Simulation summary

| crystal | system | method | remark | nuclear quadrupole interaction constant C_Q(¹¹⁵In) [MHz] | asymmetry parameter of the nuclear quadrupole interaction |
|---|---|---|---|---|---|
| amorphous phase of InGaZnO4 (270 K/ps quench) | In atom (bonded to 6 O; 2.67 Å from the defect) at an O vacancy holding two H (charge 0; as two H on metals; the missing O was bonded to 2 In, 1 Ga and 1 Zn; nearest metals Ga at 1.8 Å, In at 2.2 Å, In at 2.3 Å, Zn at 2.3 Å and In at 3.6 Å) | r²SCAN | such values missed their lab check, which had only other elements; a learned potential made the glass | -375 | 0.64 |